## NiCuSi (F-43m, no. 216)
revPBE results
lowest optical phonon at the zone centre (negative if imaginary): 202.1 cm⁻¹

## FeCu3 (P4/mmm, no. 123)
SevenNet-l3i5 (machine-learned potential) results
lowest optical phonon at the zone centre (negative if imaginary): 107.4 cm⁻¹

## In5N2P3 (Imm2, no. 44)
DFT (PBEsol) results
lowest optical phonon at the zone centre (negative if imaginary): 51.38 cm⁻¹

## ordered CuIn0.5Ga0.5O2 (P-3m1, no. 164)
DFT (PBEsol) results
lowest optical phonon at the zone centre (negative if imaginary): 39.91 cm⁻¹

## Ta2Ga3 (P4/m, no. 83)
DFT (PBE) results
lowest optical phonon at the zone centre (negative if imaginary): 87.02 cm⁻¹

## CoNi2Cu (Pmm2, no. 25)
EAM (force field) results
lowest optical phonon at the zone centre (negative if imaginary): 132.1 cm⁻¹

## ordered As2S1.5Se1.5 (Cm, no. 8)
PBE+D3(BJ) results
lowest optical phonon at the zone centre (negative if imaginary): 56.12 cm⁻¹

## ordered Cd0.2Zn0.8S0.8Te0.2 (R3m, no. 160)
DFT (PBE) results
lowest optical phonon at the zone centre (negative if imaginary): 33.34 cm⁻¹

## In3PAsSb (Cm)
DFT (PBEsol) results
lowest optical phonon at the zone centre (negative if imaginary): 44.28 cm⁻¹

## HfTiN (Cmmm, no. 65)
DFT (PBEsol) results
lowest optical phonon at the zone centre (negative if imaginary): 56.70 cm⁻¹

## ZnGeN2 (R3m, no. 160)
SevenNet-l3i5+D3(BJ) (machine-learned potential) results
lowest optical phonon at the zone centre (negative if imaginary): 119.1 cm⁻¹

## Bi2SSeTe (R3m, no. 160)
SevenNet-l3i5+D3(BJ) (machine-learned potential) results
lowest optical phonon at the zone centre (negative if imaginary): 38.13 cm⁻¹

## NiSnSb2 (R3m, no. 160)
DFT (PBE) results
lowest optical phonon at the zone centre (negative if imaginary): 31.24 cm⁻¹

## ordered Hf0.5Zr0.5N (P4/mmm, no. 123)
DFT (PBEsol) results
lowest optical phonon at the zone centre (negative if imaginary): 177.6 cm⁻¹

## AuAlTe2 (R3m, no. 160)
SevenNet-0 (machine-learned potential) results
lowest optical phonon at the zone centre (negative if imaginary): 33.89 cm⁻¹

## KCuMnS2 (I-4m2, no. 119)
DFT (PBEsol) results
lowest optical phonon at the zone centre (negative if imaginary): 86.64 cm⁻¹

## MgLaAuAl (F-43m, no. 216)
DFT (PBE) results
lowest optical phonon at the zone centre (negative if imaginary): 76.61 cm⁻¹

## PbGeCSi (P3m1, no. 156)
MACE-MPA-0 (machine-learned potential) results
lowest optical phonon at the zone centre (negative if imaginary): 63.23 cm⁻¹

## ZrTi5N6 (C2/m, no. 12)
DFT (PBEsol) results
lowest optical phonon at the zone centre (negative if imaginary): 165.9 cm⁻¹

## Ti3Pt3Ge2Si (I-4m2, no. 119)
DFT (PBE) results
lowest optical phonon at the zone centre (negative if imaginary): 88.27 cm⁻¹

## InGa2Sb3 (I-4m2, no. 119)
DFT (PBEsol) results
lowest optical phonon at the zone centre (negative if imaginary): 40.90 cm⁻¹

## MgFeF4 (Cmmm, no. 65)
DFT (PBEsol) results
remark: doubtful
lowest optical phonon at the zone centre (negative if imaginary): -74.82 cm⁻¹

## PdNiGe (Amm2)
DFT (PBE) results
lowest optical phonon at the zone centre (negative if imaginary): 74.52 cm⁻¹

## AlInCO (P3m1, no. 156)
DFT (PBEsol) results
lowest optical phonon at the zone centre (negative if imaginary): 123.2 cm⁻¹